Calculated properties

Compound & System & Method & Remark & Result \\
\hline
bare Mo(110) surface & bis(tert-butylimido)bis(dimethylamido)molybdenum adsorbed on a full inhibitor layer of butylphosphonic acid (bound by BuPO3H2 → PC4H10O3* + ½ H2; 5.9 per nm²), less one molecule per cell,, cell footprint 1.54 nm² & r2SCAN+rVV10 & the reference layer relaxed to a lower form & shortest distance from the molecule's H to an inhibitor's H 2.22 Å; height of the precursor's Mo above the undisturbed layer's top heavy atom 3.9 Å; net Bader charge of the adsorbed molecule 0.01 e \\
bare Ru(0001) surface & tetrakis(ethylmethylamido)hafnium adsorbed on a full inhibitor layer of 3-hexyne (bound by hexyne → C6H9* + ½ H2; 3.2 per nm²), cell footprint 1.57 nm² & r2SCAN+rVV10 & - & shortest distance from the molecule's H to an inhibitor's H 2.05 Å; height of the precursor's Hf above the undisturbed layer's top heavy atom 3.3 Å; net Bader charge of the adsorbed molecule 0.01 e \\